Calculated properties

PbPtLuLi (#216) | DFT (r2SCAN) | 5d orbital population per Lu atom (occupied states): 2.3 | centre of gravity of the occupied Lu 5d states with respect to the Fermi energy: -2.79 eV | 4f orbital population per Lu atom (occupied states): 14 | centre of gravity of the occupied Lu 4f states with respect to the Fermi energy: -5.26 eV | 5d orbital population per Pt atom (occupied states): 9.0 | centre of gravity of the occupied Pt 5d states with respect to the Fermi energy: -3.74 eV
ZrSrN2 (#129) | DFT (r2SCAN) | 4d orbital population per Zr atom (occupied states): 2.3 | occupied Zr 4d band center relative to the valence band maximum: -2.82 eV | 2p orbital population per N atom (occupied states): 4.4 | occupied N 2p band center relative to the valence band maximum: -1.83 eV
PtCoCaGe2 (#119) | DFT (r2SCAN) | 4p orbital population per Ge atom (occupied states): 3.2 | centre of gravity of the occupied Ge 4p states with respect to the Fermi energy: -3.63 eV
C10H10AuN2O2S8 (P21/c) | r²SCAN+rVV10 | 2p orbital population per C atom (occupied states): 2.5 | centre of gravity of the occupied C 2p states with respect to the Fermi energy: -6.17 eV | 2p orbital population per O atom (occupied states): 4.7 | centre of gravity of the occupied O 2p states with respect to the Fermi energy: -4.43 eV | 3p orbital population per S atom (occupied states): 4.1 | centre of gravity of the occupied S 3p states with respect to the Fermi energy: -3.68 eV